According to r²SCAN+rVV10, polar Pca2₁ ZrO2 containing Be on 3.12% of cation sites together with compensating O-site vacancies on 1.56% of O sites (mechanically free, single Zr31BeO63 SQS, monodomain, long axis as 1, polarization as 3, sign of P taken from the fluorite reference) has a clamped-ion piezoelectric constant e33 of 0.63 C/m², a piezoelectric tensor component e33, internal-displacement contribution of -2.76 C/m² and a clamped-ion elastic stiffness constant c33 of 421 GPa.